Crystal & System & Theory & Remark & Distance from the projectile to its nearest atom (at 91.3 fs) [Å] & Distance from the projectile to its nearest atom (at 130.3 fs) [Å] & Distance from the projectile to its nearest atom (at 171.7 fs) [Å] \\
\hline
bare amorphous InGaZnO4 & one impact of a neutral 5 eV Cl atom, incident along the normal, aimed at a point 0.1 Å from the highest In atom, on a line that passes 1.69 Å from O at the top and 0.10 Å from In 1.2 Å below the top, slab at 0 K, depths below the host's highest atom, negative above it & r2SCAN molecular dynamics & one trajectory, not a mean; a learned potential made the glass & 3.28 & 3.47 & 3.51 \\